Calculated properties

We ran r2SCAN+U on Cu2MgV2O8 (P-1) and found that its net moment is 0.00 μB per atom.

We ran r²SCAN on ZnAl4As4Se (R3m) and found that its net moment is 0.00 μB per atom.

We ran r²SCAN on PrGa2Al2 (I4/mmm, #139) and found that its density is 5.60 g/cm³, its energy above competing phases is 1 meV/atom and its states at Fermi level is 0.41 per eV per atom.

When the (2-1-16) Sc8ZrN6 surface (R-3, #148) is calculated with r²SCAN, the work function is 2.52 eV.